{"formula": "Rh3Co7 (1 1 0) surface", "sg": "Amm2", "case": "7.8 Å film", "xc": "DFT-PBEsol", "vacuum work function [eV]": 4.67}
{"formula": "Y4Ga2O (1 0 0) surface", "sg": "I4/mmm", "case": "11.2 Å film", "xc": "r2SCAN+D3(BJ)", "vacuum work function [eV]": 3.03}
{"formula": "BaMgCu2", "sg": "R-3m", "case": "(11-20) surface, 9.0 Å film", "xc": "TM", "vacuum work function [eV]": 2.93}
{"formula": "Ti3Ru2", "sg": "P4/mmm", "case": "(101) surface, 6.0 Å film", "xc": "hybrid DFT (HSE06)", "vacuum work function [eV]": 3.72}